Computed values

Q: What does BEEF-vdW give for V_Sc^{0} (site 2 of 3) in YSc3Cu4 (space group P4/mmm) (supercell size: 32 atoms, reference: pure elements) (remark: doubtful: it includes the strain energy of another functional's geometry)?
A: The ΔEf is 1.71 eV.